Calculated properties

Q: What does rev-vdW-DF2 give for the reaction Ru(acac)2(CO)2(g) + 2 CH3OH(g) → Ru(s) + 9/2 C2H4(g) + 3 CO2(g) + 2 HCHO(g) (acac: acetylacetonate) (remark: this method missed its lab check, putting depositions too far uphill)?
A: The ZPE-uncorrected reaction energy (electronic energies only) is 4.46 eV, the Gibbs free energy of reaction at 200 °C and 1 bar partial pressure of each gas is -0.73 eV, the Gibbs free energy of reaction at 300 °C and 1 bar partial pressure of each gas is -1.69 eV and the Gibbs free energy of reaction at 400 °C and 1 bar partial pressure of each gas is -2.64 eV.

Task: estimate the RPBE//rev-vdW-DF2 result for the reaction Mo((CH3)3CN)2Cl2(g) + 5 HCOOH(g) → Mo(s) + 2 CH3CN(g) + 9 HCHO(g) + 2 HCl(g) + H2O(g) (remark: this method missed its lab check, putting depositions too far uphill).
Answer: ZPE-uncorrected reaction energy (electronic energies only) 10.78 eV, Gibbs free energy of reaction at 200 °C and 1 bar partial pressure of each gas 3.69 eV, Gibbs free energy of reaction at 300 °C and 1 bar partial pressure of each gas 2.45 eV and Gibbs free energy of reaction at 400 °C and 1 bar partial pressure of each gas 1.21 eV